Calculated properties

Q: What does r2SCAN give for an O vacancy near the interface of monoclinic HfO2(001) on amorphous SiO2 (0.8 Å into the monoclinic HfO2 from interface 2, at a site bonded to 2 Hf) (remark: one site in one model; a lower state of another sort isn't counted; the same calculation in HSE06 missed its lab check)?
A: The (+2/+1) charge transition level above the VBM of monoclinic HfO2 is 2.85 eV.